Simulation summary

When CeBr3F (space group Pmma) is calculated with r2SCAN+rVV10, the in-plane electron mass is 13 m0, the electron DOS mass m_de is 24 m0, the CB effective density of states at room temperature is 2.9e+21 per cm³, the energy separation to the next conduction band is 0.00 eV, the hole mass is 2.1 m0 and the in-plane hole mass is 2.0 m0. When CrSnTaO6 (space group P-31c) is calculated with r2SCAN+U, the shear modulus G is 107 GPa, the Young's modulus (Y) is 271 GPa, the Poisson's ratio ν is 0.27, the mass per unit volume is 7.41 g cm⁻³, the bulk modulus (K) is 192 GPa and the universal anisotropy factor A_U is 0.25. We ran r²SCAN on the barium palladium hydride Ba₂PdH₆ (space group Cmce) and found that its Ba 5p electron count per atom (filled states) is 6.0, its centroid of the occupied Ba 5p PDOS (E_VBM = 0) is -12.03 eV, its Pd 4d electron count per atom (filled states) is 9.3, its centroid of the occupied Pd 4d PDOS (E_VBM = 0) is -2.45 eV, its H 1s electron count per atom (filled states) is 1.4 and its centroid of the occupied H 1s PDOS (E_VBM = 0) is -2.29 eV. When the calcium nickel silicide CaNi₄Si₂ (space group P4₂/mnm) is calculated with r²SCAN, the bandwidth of hyperbolic dispersion is 0.00 eV and the average imaginary part of the interband relative permittivity (800–2500 nm) is 37.